orthorhombic ZnY4Te3 (space group Cmcm), wavelength: 633, thickness: 10; r²SCAN+rVV10; minimum plasma energy over polarizations: 0.94 eV; middle principal plasma frequency normalised by the highest: 0.98; reflectance at 633 nm: 38 %; plasmonic quality factor −ε1/ε2 at 633 nm: 0.00; CIE L*: 61; red–green coordinate a*: 7
monoclinic ZnSc4 (space group C2/m), wavelength: 633, thickness: 10; r2SCAN; minimum plasma energy over polarizations: 1.06 eV; middle principal plasma frequency normalised by the highest: 0.71; reflectance at 633 nm: 55 %; plasmonic quality factor −ε1/ε2 at 633 nm: 0.15; CIE L*: 78; red–green coordinate a*: 2
rhombohedral Y3S4 (space group R3m); r2SCAN; minimum plasma energy over polarizations: 0.17 eV; middle principal plasma frequency normalised by the highest: 1; fraction of incident solar radiation absorbed by a flat surface: 71 %; plasmonic quality factor −ε1/ε2 at 1550 nm: 1.15; reflectance at 1550 nm: 68 %; difference in %R between polarizations (λ = 1550 nm): 55 points
Ba4SnSb (space group I41/amd); r2SCAN; minimum plasma energy over polarizations: 1.82 eV; middle principal plasma frequency normalised by the highest: 1; fraction of incident solar radiation absorbed by a flat surface: 68 %; daylight transmittance at a film thickness of 10 nm: 43 %; plasmonic quality factor −ε1/ε2 at 633 nm: 0.00; reflectance at 633 nm: 33 %
orthorhombic Tl4K3Te4 (space group Immm), wavelength: 555, thickness: 200; PBEsol; minimum plasma energy over polarizations: 1.82 eV; middle principal plasma frequency normalised by the highest: 0.98; reflectance at 555 nm: 35 %; plasmonic quality factor −ε1/ε2 at 555 nm: 0.00; CIE L*: 66; red–green coordinate a*: -2
Sc5GeSe5 (space group C2/m); r2SCAN; minimum plasma energy over polarizations: 2.57 eV; middle principal plasma frequency normalised by the highest: 0.92; fraction of incident solar radiation absorbed by a flat surface: 66 %; daylight transmittance at a film thickness of 10 nm: 47 %; plasmonic quality factor −ε1/ε2 at 633 nm: 0.00; reflectance at 633 nm: 31 %
orthorhombic NiSbO4 (space group Cmmm); r2SCAN; minimum plasma energy over polarizations: 1.14 eV; middle principal plasma frequency normalised by the highest: 0.62; fraction of incident solar radiation absorbed by a flat surface: 71 %; daylight transmittance at a film thickness of 10 nm: 70 %; plasmonic quality factor −ε1/ε2 at 633 nm: 0.00; reflectance at 633 nm: 18 %
hexagonal Sc2NaS3 (space group P63/mmc); r2SCAN; minimum plasma energy over polarizations: 1.00 eV; middle principal plasma frequency normalised by the highest: 1; fraction of incident solar radiation absorbed by a flat surface: 67 %; daylight transmittance at a film thickness of 10 nm: 88 %; plasmonic quality factor −ε1/ε2 at 633 nm: 0.00; reflectance at 633 nm: 7 %
tetragonal Pr2SbO2 (space group I4/mmm), wavelength: 555, thickness: 200; PBEsol; minimum plasma energy over polarizations: 0.26 eV; middle principal plasma frequency normalised by the highest: 1; photon-energy span of the optically clear window above the lowest-lying plasmon mode: 0.55 eV; reflectance at 555 nm: 14 %; plasmonic quality factor −ε1/ε2 at 555 nm: 0.00; CIE L*: 45.6
rhombohedral HfSBr (space group R3m); r²SCAN+rVV10; minimum plasma energy over polarizations: 0.39 eV; middle principal plasma frequency normalised by the highest: 1; fraction of incident solar radiation absorbed by a flat surface: 76 %; daylight transmittance at a film thickness of 10 nm: 67 %; plasmonic quality factor −ε1/ε2 at 633 nm: 0.00; reflectance at 633 nm: 25 %
cubic YLiB12 (space group Fm-3m); r2SCAN; minimum plasma energy over polarizations: 1.61 eV; middle principal plasma frequency normalised by the highest: 1; fraction of incident solar radiation absorbed by a flat surface: 72 %; daylight transmittance at a film thickness of 10 nm: 59 %; plasmonic quality factor −ε1/ε2 at 633 nm: 0.00; reflectance at 633 nm: 30 %
tetragonal SnLa2O2 (space group I4/mmm); r²SCAN+rVV10; minimum plasma energy over polarizations: 0.66 eV; middle principal plasma frequency normalised by the highest: 1; fraction of incident solar radiation absorbed by a flat surface: 51 %; daylight transmittance at a film thickness of 10 nm: 90 %; plasmonic quality factor −ε1/ε2 at 633 nm: 0.00; reflectance at 633 nm: 40 %
A15 GaNb3 (space group Pm-3n), wavelength: 520, thickness: 10; r2SCAN; minimum plasma energy over polarizations: 4.57 eV; middle principal plasma frequency normalised by the highest: 1; reflectance at 520 nm: 57 %; plasmonic quality factor −ε1/ε2 at 520 nm: 0.113; CIE L*: 81; red–green coordinate a*: 1
rhombohedral TaHoC2 (space group R-3m), wavelength: 633, thickness: 10; PBEsol; minimum plasma energy over polarizations: 3.22 eV; middle principal plasma frequency normalised by the highest: 0.93; reflectance at 633 nm: 51 %; plasmonic quality factor −ε1/ε2 at 633 nm: 0.00; CIE L*: 76; red–green coordinate a*: 0.00
tetragonal Cu2As (space group P4/nmm); r²SCAN+rVV10; minimum plasma energy over polarizations: 5.39 eV; middle principal plasma frequency normalised by the highest: 1; fraction of incident solar radiation absorbed by a flat surface: 38 %; daylight transmittance at a film thickness of 10 nm: 47 %; plasmonic quality factor −ε1/ε2 at 633 nm: 0.14; reflectance at 633 nm: 51 %
tetragonal ZnCo2Si (space group P4/mmm), wavelength: 555, thickness: 200; PBEsol; minimum plasma energy over polarizations: 4.22 eV; middle principal plasma frequency normalised by the highest: 0.85; reflectance at 555 nm: 50 %; plasmonic quality factor −ε1/ε2 at 555 nm: 0.02; CIE L*: 77; red–green coordinate a*: -1
LiLa3Se4 (space group Pm-3m), wavelength: 633, thickness: 10; PBEsol; minimum plasma energy over polarizations: 4.03 eV; middle principal plasma frequency normalised by the highest: 1; reflectance at 633 nm: 13 %; plasmonic quality factor −ε1/ε2 at 633 nm: 0.00; CIE L*: 49; red–green coordinate a*: -3
Y2Mn5Co12 (space group R3m), wavelength: 633, thickness: 10; r2SCAN; minimum plasma energy over polarizations: 3.02 eV; middle principal plasma frequency normalised by the highest: 1; reflectance at 633 nm: 57 %; plasmonic quality factor −ε1/ε2 at 633 nm: 0.03; CIE L*: 80; red–green coordinate a*: 1
Ni15O16 (space group R-3m); r2SCAN; minimum plasma energy over polarizations: 0.67 eV; middle principal plasma frequency normalised by the highest: 1; fraction of incident solar radiation absorbed by a flat surface: 76 %; daylight transmittance at a film thickness of 10 nm: 76 %; plasmonic quality factor −ε1/ε2 at 633 nm: 0.00; reflectance at 633 nm: 22 %
tetragonal InCoSc2 (space group P4/mmm), wavelength: 633, thickness: 10; PBEsol; minimum plasma energy over polarizations: 4.00 eV; middle principal plasma frequency normalised by the highest: 1; reflectance at 633 nm: 47 %; plasmonic quality factor −ε1/ε2 at 633 nm: 0.00; CIE L*: 76; red–green coordinate a*: -2
hexagonal InCu3 (space group P63/mmc), wavelength: 633, thickness: 10; PBEsol; minimum plasma energy over polarizations: 8.05 eV; middle principal plasma frequency normalised by the highest: 0.93; reflectance at 633 nm: 82 %; plasmonic quality factor −ε1/ε2 at 633 nm: 2.87; CIE L*: 76; red–green coordinate a*: 27
orthorhombic Sr5Li6 (space group Cmmm), wavelength: 555, thickness: 10; PBEsol; minimum plasma energy over polarizations: 2.95 eV; middle principal plasma frequency normalised by the highest: 0.82; reflectance at 555 nm: 80 %; plasmonic quality factor −ε1/ε2 at 555 nm: 2.96; CIE L*: 91; red–green coordinate a*: -1
monoclinic Hf4C3 (space group C2/m), wavelength: 633, thickness: 10; r2SCAN; minimum plasma energy over polarizations: 3.09 eV; middle principal plasma frequency normalised by the highest: 0.81; reflectance at 633 nm: 43 %; plasmonic quality factor −ε1/ε2 at 633 nm: 0.00; CIE L*: 70; red–green coordinate a*: 1
tetragonal Ti4MgN5 (space group I4/m), wavelength: 633, thickness: 10; r2SCAN; minimum plasma energy over polarizations: 4.29 eV; middle principal plasma frequency normalised by the highest: 0.67; photon-energy span of the optically clear window above the lowest-lying plasmon mode: 0.14 eV; reflectance at 633 nm: 61 %; plasmonic quality factor −ε1/ε2 at 633 nm: 1.20; CIE L*: 62